Simulation summary

We ran rVV10 on Na2Ga2GeS6 [Fdd2] and found that its formation energy is -0.84 eV atom⁻¹.